Calculated properties

LiMgNi5Sb2 (space group P3m1) by r2SCAN -> average volume per atom 13 A^3/atom
EuSO4 (space group I-42m) by the free ion's multiplets -> effective paramagnetic moment μ_eff of the isolated f-electron ion at 300 K 7.9 μ_B
CuTa3S6 (space group Cm) by r2SCAN -> formation energy -1.1 eV atom⁻¹
Na2MnVO4 (space group Pc) by r2SCAN -> calculated smallest direct band-gap energy E_g,dir 0.55 eV